{"compound": "a-TiO2 with an OH site density of 4.1 sites/nm²", "system": "reaction MoCl5 → MoCl4* + Cl* (with one of the surface's O pulled off it and onto the Mo), 1.46 nm² surface unit cell", "method": "HSE06-D3(BJ)//r²SCAN+rVV10", "remark": "not checked against measurements; one patch of a glass that a learned potential made; other bonds change too", "E(adsorbed products) − E(separated reactants) [eV]": -2.42}
{"compound": "Pt + Hg system (two neutral atoms in free space)", "system": "energies in the center-of-mass system, collision at zero impact parameter, lowest state found", "method": "scalar-relativistic Hartree-Fock", "remark": "not checked against measurements", "r_min at 300 eV [Å]": 1.044, "r_min at 1000 eV [Å]": 0.793, "r_min at 3000 eV [Å]": 0.597}
{"compound": "Si(100)-(2×1), with one OH and one H on each dimer, and every OH on the same side of the row", "system": "recoil ejection of Si(OH) from the surface, recoil group: whole Si(OH), direction: outward normal, Si-Si bonds to surface: 3, depth of group's Si below highest atom: 2.04 Å, cell: 1.18 nm², temperature: 0 K", "method": "HSE06 on r²SCAN geometries", "remark": "the same calculation in r2SCAN missed its lab check on differences between elements' cohesive energies", "frozen-fragment dissociation energy for loss of neutral Si(OH) [eV]": 6.40}
{"compound": "In-Ga-Zn oxide (amorphous, 10:1:1 metal atomic ratio)", "system": "In atom (bonded to 6 O; 3.05 Å from the defect) at an O vacancy holding two H (charge 0; as two H on metals; the missing O was bonded to 4 In; nearest metals In at 2.1 Å, In at 2.2 Å, In at 2.3 Å, In at 2.3 Å and In at 3.4 Å)", "method": "r²SCAN", "remark": "not checked against measurements; a learned potential made the glass; with the core hole its sign may differ", "initial-state indium 1s core-electron binding energy minus its mean value in the film without defects [eV]": -0.26, "initial-state ΔBE(In 1s) vs. the same atom without the defect [eV]": 0.29}
{"compound": "F/SiO2(0001) (α-quartz, F coverage 9.7 nm⁻²)", "system": "etch step (*O)2SiF2 + CF2(g) → (*O)SiF2-CF2-*O (CF2 inserting into the Si-O back bond), 1.44 nm² supercell", "method": "transition-state theory on HSE06-D3(BJ)//r²SCAN+rVV10", "remark": "r2SCAN+rVV10 missed its lab check on barriers", "log10 of the reaction rate per free site in s⁻¹ from the gas phase at 1 Torr and 25 °C": -11.6, "log10 of the reaction rate per free site in s⁻¹ from the gas phase at 1 Torr and 250 °C": -6.4, "log10 of the reaction rate per free site in s⁻¹ from the gas phase at 1 Torr and 600 °C": -3.5, "base-10 logarithm of the first-order rate constant in s⁻¹ for reaction of the adsorbed reactant at 25 °C": -3.7, "base-10 logarithm of the first-order rate constant in s⁻¹ for reaction of the adsorbed reactant at 250 °C": 2.4}
{"compound": "adsorbate-free Cu(111)", "system": "one impact of a neutral 15 eV Ar atom, θi = 0° from the normal, aim point 0.1 Å off the topmost Cu, impact parameter b = 0.10 Å (top Cu) and 1.36 Å (Cu, 2.1 Å deep), T_slab = 0 K, at peak projectile force F_max", "method": "r²SCAN", "remark": "not checked against measurements; one trajectory, not a mean", "PE vs. resting slab + distant projectile [eV]": 10.05}
{"compound": "Σ17 (410)[001] symmetric tilt grain boundary in CsCl-type RhAl", "method": "r²SCAN", "distance from the center of the largest interstitial hole to the nearest nucleus [Å]": 2.30}
{"compound": "hydroxylated monoclinic ZrO2(-111), with 4.5 bridging OH per nm²", "system": "reaction O-H* + HfCl4 → O-HfCl3* + HCl at a full inhibitor layer of butanethiol (bound by BuSH + OH* → C4H9S* + H2O; 3.0 per nm²), less one molecule per cell,, 1.33 nm² cell", "method": "rev-vdW-DF2//r²SCAN+rVV10", "remark": "not checked against measurements", "overall reaction energy, separated reactants to separated products [eV]": -1.04}